First-principles data

SiSBr2 (space group C2/m, no. 12) was studied in rVV10, where its mean density of states in a window of roughly ±0.2 eV centred on E_F equals 0.314 states/eV per atom. Within PBE, MgMn6P4 (space group Amm2, no. 38) is found to have a maximum site-projected spin moment of 1.990 Bohr magnetons. Zn3InScO6 (space group R3m, no. 160) (+1% uniaxial strain along [11-20]) was studied in r2SCAN, where its mean transverse normal strain equals -0.384 %. MgZn6O7 (space group C2/m, no. 12) (+1.2% uniaxial strain along [010]) was studied in PBEsol (remark: doubtful), where its hole effective mass (harmonic mean over directions) equals 1.029 m_0.